DFT results

Crystal	Symmetry	Method	Result
orthorhombic RaZnS<sub>2</sub>	No. 63	r2SCAN+rVV10	average Bader volume of Ra 29.6 Å^3; average Bader volume of Zn 13.3 Å^3; average Bader volume of S 29.8 Å^3
Zr8Co3Zn	C222	DFT-r2SCAN	average Bader volume of Zr 18.5 Å^3; average Bader volume of Co 19.4 Å^3; average Bader volume of Zn 19.8 Å^3
rhombohedral Mg<sub>2</sub>(BO<sub>3</sub>)F	No. 167	DFT-r2SCAN	average Bader volume of Mg 5.2 Å^3; average Bader volume of B 1.7 Å^3; average Bader volume of O 19.9 Å^3; average Bader volume of F 20.9 Å^3
tetragonal FeNb<sub>2</sub>O<sub>6</sub>	No. 136	r2SCAN+U	average Bader volume of Fe 9.5 Å^3; average Bader volume of Nb 8.9 Å^3; average Bader volume of O 12.9 Å^3